DFT results

Formula, Space group, Functional, Energy gain upon hole self-trapping [eV], Single-particle level of the hole polaron measured from the VBM [eV], O-centered hole polaron level depth [eV]
rhombohedral BaZr(BO3)2 (barium zirconium borate), "R-3, No. 148", r2SCAN meta-GGA, 0.74, 2.06, 2.06